DFT results

| Compound | Symmetry | Case | Theory | Remark | Result |
|---|---|---|---|---|---|
| aqueous conversion of [WO3(C6H5O3)(OH)]²⁻ (distorted octahedral, singlet, ligand bound by 1 carbonyl O and 1 phenolic O) to [WO2(C6H5O3)(OH)3]²⁻ (octahedral, singlet, ligand bound by 1 phenolic O) | - | balanced by liquid water; ligand, in any protonation state: maltolate | ωB97M-V/SMD//B3LYP-D4 with no outer waters | not checked against measurements | standard Gibbs energy difference (products − reactants) at 25 °C 22.3 kJ mol⁻¹ |
| a-Ga₂O₃ | - | Ga atom (bonded to 4 O; 3.99 Å from the defect) at interstitial H (charge +1; as a hydroxyl; nearest metals Ga at 2.3 Å, Ga at 2.6 Å, Ga at 2.7 Å, Ga at 2.7 Å and Ga at 2.9 Å) | LAK on r²SCAN geometries | such values missed their lab check; a learned potential made the glass | ⁷¹Ga quadrupole coupling constant (C_Q) 7.5 MHz |
| C-type Y₂O₃ | - | Hf–N complex (Hf_{Y}–N_{O}), charge -1, spin 1/2, on the Y site with 6 O at a mean 2.28 Å, about C1 symmetry, nucleus: O with 4 Y at 2.22 to 2.29 Å, 4.16 Å from the atom with the most spin | r²SCAN on HSE06 geometries | in a test radical the isotropic part was over 25% off the all-electron value | ¹⁷O isotropic hyperfine coupling constant -18.1 MHz; ¹⁷O dipolar hyperfine coupling T (A∥ = a_iso + 2T) -3.79 MHz |
| alpha-quartz GeO₂ | - | Si–Y complex (Si_{Ge}–Y_{Ge}), charge 0, spin 1/2, about C1 symmetry, nucleus: Ge with 4 O at 1.70 to 1.77 Å, 4.04 Å from the atom with the most spin | DD-PBE0 on HSE06 geometries | a lower, rearranged state exists; the isotropic part lacks core polarization | isotropic ⁷³Ge hyperfine constant 0.79 MHz; anisotropic ⁷³Ge hyperfine coupling constant b (A∥ = a + 2b) -0.06 MHz |
| V_O defect in the interface region of GeO₂ on Ge(111) | - | 3.0 Å into the amorphous GeO2 from interface 1, at a site bonded to 2 Ge | HSE06 | one site in one model; one charge is only metastable; this method missed its lab check | (+1/0) charge transition level above the Ge VBM -1.82 eV; E_CBM(Ge) − ε(+1/0) 2.49 eV; (+1/0) charge transition level above the VBM of amorphous GeO₂ 1.56 eV; E_CBM(a-GeO₂) − ε(+1/0) 3.62 eV |
| cubic Pt | Fm3̄m | Pt-site S at the energy barrier top for 1/6[112̄] shear on (111) | r2SCAN | not checked against measurements; a lower structure may be missing | segregation energy at the site closest to the fault plane (negative = bound) -0.309 eV; change in fault energy per 1% of sites, estimated for a dilute random solid solution -20.0 mJ/m² |
| clean monoclinic ZrO₂(1̄11) surface | - | Si atom (bonded to 2 H and 2 N, and to O of the surface) of intact adsorbed SiH2(NHtBu)2, coverage 0.75 per nm² | HSE06 ΔSCF on r²SCAN+rVV10 geometries | not checked against measurements | core-level Si 2p3/2 binding-energy shift (relative to Si bonded to 2 H and 2 N in gaseous SiH2(NHtBu)2) 0.34 eV |
| CH adsorbed on Sc/Si-terminated ScSi(010) (axes c < a < b) | - | - | rev-vdW-DF2 | - | shortest C–Si bond length between adsorbate and surface 1.85 Å; shortest C–Sc bond length between adsorbate and surface 2.32 Å; C–H bond length in the adsorbate 1.11 Å |